First-principles data

We ran r2SCAN on SmIrSb in Pnma and found that its E<sub>p</sub>,mid/E<sub>p</sub>,max of the three principal plasma energies is 0.62, its solar absorption efficiency of a flat surface is 51 %, its luminous transmittance in daylight (10 nm film) is 36 %, its localized surface plasmon resonance quality factor −ε<sub>1</sub>/ε<sub>2</sub> at 633 nm is 0.00, its reflectivity R(λ = 633 nm) is 43 % and its ΔR between polarizations at 633 nm is 20 points.

When FeB-type TiB is calculated with r2SCAN, the ρ(300 K) is 15.8 μΩ·cm. Experimentally, it has a resistivity of 40 μΩ cm (293 K).

We ran PBEsol on Ti<sub>6</sub>InBi in Amm2 and found that its V/N is 17.8 Å3/atom.

We ran HSE06 on Na<sub>2</sub>ZnSi<sub>3</sub>O<sub>8</sub> in P2<sub>1</sub> and found that its computed E<sub>gap</sub> is 5.86 eV.